Simulation summary

hexagonal CaMo₂As₂ (space group P6̄m2) was studied in r2SCAN, where its formation energy per atom equals -0.60 eV/atom. Within r2SCAN, a (001)-oriented orthorhombic Ni₂₆Zn₈N₉ surface (space group Amm2) is found to have a ΔE_ads(COOH) at the r²SCAN level of -0.94 eV, a ΔE_ads(HCOO) at the r²SCAN level of -0.93 eV and a r2SCAN adsorption energy difference (COOH minus HCOO) of -0.01 eV. tetragonal Tm₂Ru₂Sn (space group P4/mbm) was studied in r2SCAN, where its bulk modulus B0 equals 118 GPa. Al2Te3 (space group P61) was studied in HSE06, where its calculated band gap equals 2.04 eV. In experiments on Al2Te3 (hexagonal, P63mc), the band gap is 2.3 eV. Within r2SCAN, a (301)-oriented tetragonal NbIr₈ surface (space group I4/mmm) is found to have an E_ads(H) from r2SCAN of -0.67 eV. The (001) surface of BaSr(O2)2 (space group C2/m) was studied in r2SCAN, where its surface energy per unit area equals 0.50 J/m2. Within r2SCAN, monoclinic Sc₅Re₂O₁₂ (space group C2/m) is found to have a bulk modulus B0 of 172 GPa. Within r2SCAN+U, Cr8PaSn7GeAs7O48 (space group Cmm2) is found to have a calculated band gap of 1.99 eV. orthorhombic AgS₂ (space group Pnnm) was studied in r2SCAN+rVV10, where its bulk modulus B0 equals 70 GPa. Within r2SCAN, tetragonal TaZnAl₂ (space group P4/mmm) is found to have a density ρ of 7.97 g/cm³, a cohesive energy per atom of 4.19 eV/atom and a Fermi-level density of states of 0.493 per eV per atom. tetragonal Lu₂ScSi₂ (space group P4/mbm) was studied in r2SCAN, where its formation energy per atom equals -0.79 eV/atom. V5S9 (space group Cm) was studied in r2SCAN, where its cell volume per atom equals 17.9 A^3/atom. triclinic Sr₇Pd₈AuF₄₈ (space group P1̄) was studied in HSE06, where its formation energy per atom equals -2.26 eV/atom. Within r2SCAN+rVV10, cubic ThOs₄Sb₁₂ (space group Im3̄) is found to have a formation energy per atom of -0.22 eV/atom. monoclinic BaB₅C₂N₂H₃ (space group Pc) was studied in r2SCAN, where its formation energy per atom equals -0.68 eV/atom. Within PBEsol, orthorhombic Ba₆Sr₄Ac₂Cu₃O₆N₆ (space group Immm) is found to have a surface energy of the most stable facet and termination of 0.26 J/m2. The Va_Te⁰ defect in tetragonal BaAc₂Te₄ (space group I4̄2d) was studied in r2SCAN+rVV10, where its total magnetic moment difference (cell with one vacancy minus perfect cell) equals 0.00 μ_B. Within r2SCAN, orthorhombic Fe₂PtB₂ (space group Cmmm) is found to have a formation energy per atom of -0.23 eV/atom. CsGaH3 (space group P-1) was studied in r2SCAN, where its bulk modulus B0 equals 11 GPa. Within r2SCAN, tetragonal Ti₁₆Nb₄N₂₀H (space group P4̄) (without spin polarization) is found to have a formation energy per atom of -1.69 eV/atom. Within r2SCAN, a (112̄0)-oriented rhombohedral HfNbMoN₃ surface (space group R3) is found to have a surface energy per unit area of 2.78 J/m2. rhombohedral Ru₈PdPt (space group R3m) was studied in HSE06+D3, where its net magnetization equals 0.00 μB per atom. Within r2SCAN, monoclinic Co₇Ge₄ (space group Cm) is found to have a formation energy per atom of 0.04 eV/atom. The (11-20) surface of ZnAlSbSe (space group R3m) (slab: large) was studied in the study of adsorption in HSE06+D4 (starting from r2SCAN's structures), where its energy of adsorption of CO from the D4-corrected HSE06 hybrid functional equals -0.63 eV. BaNiO2 (space group Cmcm) was studied in HSE06, where its calculated minimum vertical gap between the valence and conduction bands equals 2.68 eV and its calculated electronic band gap Eg with SOC included equals 2.68 eV. Within r2SCAN, orthorhombic GePBr (space group Pnma) is found to have a net magnetization of 0.00 μB per atom. Within r2SCAN, Zr2Sb (space group P63/mmc) is found to have a cell volume per atom of 22.0 A^3/atom. Within r2SCAN+rVV10, TiSnSeS2 (space group Pnma) is found to have a density ρ of 4.59 g/cm³, an energy relative to competing phases of 33 meV per atom and a cohesive energy per atom of 4.50 eV/atom. triclinic Sr₇GdMn₈Se₈O₄₈ (space group P1) (gap: own, wavelength: 589, thickness: 500) was studied in r2SCAN+U with independent particles and r2SCAN+U's gap, where its α at λ = 589 nm equals 0.19 per μm, its photovoltaic efficiency limit for an absorber thickness of 500 nm equals 6.0 % and its high-frequency dielectric constant ε∞ in the independent-particle approximation equals 4.62. cubic perovskite RbNbO₃ was studied in r2SCAN, where its rigidity modulus equals 128 GPa and its E-modulus equals 314 GPa. The (01-18) surface of Au7Hg (space group R-3m) was studied in r2SCAN, where its surface energy per unit area equals 0.64 J/m2. Within band alignment in G0W0 (on r2SCAN's bands), a (0001)-oriented trigonal GaAlSeS₂ surface (space group P3̄m1) (remark: about 2.2 eV less on a face of like energy) is found to have an ionisation potential of the most stable crystal face from one-shot GW of 8.51 eV and an E_vac − E_CBM (G_0W_0) of 5.18 eV.